When ZrIrAl5 (P4/mmm) is calculated with r2SCAN, the magnitude of C_Q(Ir) is 153 MHz and the highest ν_NQR(Ir) is 76.3 MHz.

We ran r2SCAN on Nb6VAu (Cmmm) and found that its magnitude of C_Q(Au) is 111 MHz and its highest ν_NQR(Au) is 55.6 MHz.

We ran r2SCAN+U on Sr2NiIrO6 (P1) and found that its magnitude of C_Q(Ir) is 29.4 MHz and its highest ν_NQR(Ir) is 15.4 MHz.

When RbAuNpSe3 (Cmcm) is calculated with r2SCAN+rVV10, the magnitude of C_Q(Au) is 133 MHz and the highest ν_NQR(Au) is 66.4 MHz.

We ran r2SCAN+rVV10 on the lanthanum gold telluride LaAuTe (P4/nmm) and found that its magnitude of C_Q(Au) is 265 MHz and its highest ν_NQR(Au) is 133 MHz.

When LaMnO3 (C2/c) is calculated with r2SCAN+U, the magnitude of C_Q(Mn) is 6.43 MHz and the highest ν_NQR(Mn) is 1.70 MHz.

We ran r2SCAN on ordered LiScAuIn₀.₅Al₀.₅ (P4̄m2) and found that its magnitude of C_Q(Au) is 95.3 MHz and its highest ν_NQR(Au) is 54.4 MHz.

We ran r2SCAN on Ca₄NiAu intermetallic (C2/c) and found that its magnitude of C_Q(Au) is 92.9 MHz and its highest ν_NQR(Au) is 47.1 MHz.

We ran r2SCAN on Ca₂Au₂Zn intermetallic (Immm) and found that its magnitude of C_Q(Au) is 326 MHz and its highest ν_NQR(Au) is 167 MHz.

We ran r2SCAN on the calcium iridium germanide CaIr₃Ge₂ (P6/mmm) and found that its magnitude of C_Q(Ir) is 234 MHz and its highest ν_NQR(Ir) is 117 MHz.

When La₄NiZn intermetallic (P2₁/m) is calculated with r2SCAN, the magnitude of C_Q(Zn) is 9.33 MHz and the highest ν_NQR(Zn) is 2.74 MHz.

We ran r2SCAN on CaLa intermetallic (P3̄m1) and found that its magnitude of C_Q(La) is 2.35 MHz and its highest ν_NQR(La) is 0.505 MHz.

We ran r2SCAN on V₆RuIr intermetallic (Amm2) and found that its magnitude of C_Q(Ir) is 117 MHz and its highest ν_NQR(Ir) is 60.8 MHz.

When CsIrZnH6 (P312) is calculated with r2SCAN, the magnitude of C_Q(Ir) is 52.6 MHz and the highest ν_NQR(Ir) is 26.3 MHz.

We ran r2SCAN on MnIrPtGa intermetallic (I4̄m2) and found that its magnitude of C_Q(Ir) is 295 MHz, its highest ν_NQR(Ir) is 148 MHz, its electric field gradient (EFG) V_zz at platinum nuclei is 18.1 ×10²¹ V/m² and its asymmetry parameter η of the Pt EFG tensor is 0.00.

When the gallium iridium oxide GaIrO₄ (P2₁/c) is calculated with r2SCAN, the magnitude of C_Q(Ir) is 559 MHz and the highest ν_NQR(Ir) is 301 MHz.

When the barium gold scandium telluride BaAuScTe₃ (Pnma) is calculated with r2SCAN+rVV10, the magnitude of C_Q(Au) is 36.5 MHz and the highest ν_NQR(Au) is 19.7 MHz.

When Rb3CuHg2Cl9 (C2/m) is calculated with r2SCAN+U+rVV10, the magnitude of C_Q(Hg) is 151 MHz and the highest ν_NQR(Hg) is 76.0 MHz.

When ThIrBC (P4/nmm) is calculated with r2SCAN, the magnitude of C_Q(Ir) is 948 MHz and the highest ν_NQR(Ir) is 474 MHz.

We ran r2SCAN+rVV10 on the rubidium gold oxide Rb₃AuO (P6₃/mmc) and found that its magnitude of C_Q(Au) is 27.5 MHz and its highest ν_NQR(Au) is 13.7 MHz.

We ran r2SCAN on NbAu intermetallic (P4/mmm) and found that its magnitude of C_Q(Au) is 230 MHz and its highest ν_NQR(Au) is 115 MHz.

We ran r2SCAN on the calcium osmium nitride Ca₃OsN₃ (P6₃/m) and found that its magnitude of C_Q(Os) is 700 MHz and its highest ν_NQR(Os) is 350 MHz.

When the zirconium iridium germanide Zr₂Ir₂Ge (C2/c) is calculated with r2SCAN, the magnitude of C_Q(Ir) is 574 MHz and the highest ν_NQR(Ir) is 316 MHz.

We ran r2SCAN on Mg₂Hg₂SF₆ (Fd3̄m) and found that its magnitude of C_Q(Hg) is 520 MHz and its highest ν_NQR(Hg) is 260 MHz.

When the barium europium cobalt oxide BaEu₂CoO₅ (Immm) is calculated with r2SCAN+U, the magnitude of C_Q(Co) is 102 MHz and the highest ν_NQR(Co) is 20.9 MHz.

When the strontium iridium germanide SrIr₂Ge₂ (I4/mmm) is calculated with r2SCAN, the magnitude of C_Q(Ir) is 67.8 MHz and the highest ν_NQR(Ir) is 33.9 MHz.

When the barium cerium gold selenide BaCeAuSe₃ (Cmcm) is calculated with r2SCAN+rVV10, the magnitude of C_Q(Au) is 127 MHz and the highest ν_NQR(Au) is 68.8 MHz.

We ran r2SCAN on RbUIrO6 (Imma) and found that its magnitude of C_Q(Ir) is 413 MHz and its highest ν_NQR(Ir) is 206 MHz.

We ran r2SCAN on HfAuGa₂ intermetallic (P4/mmm) and found that its magnitude of C_Q(Au) is 243 MHz and its highest ν_NQR(Au) is 122 MHz.

We ran r2SCAN on the lanthanum iridium germanide LaIr₆Ge₆ (P6/mmm) and found that its magnitude of C_Q(Ir) is 129 MHz and its highest ν_NQR(Ir) is 64.8 MHz.

When ZnPd2AuO6 (Cmmm) is calculated with r2SCAN, the magnitude of C_Q(Au) is 445 MHz and the highest ν_NQR(Au) is 225 MHz.

We ran r2SCAN on the europium iridium phosphide EuIrP (P2₁3) and found that its magnitude of C_Q(Ir) is 674 MHz and its highest ν_NQR(Ir) is 337 MHz.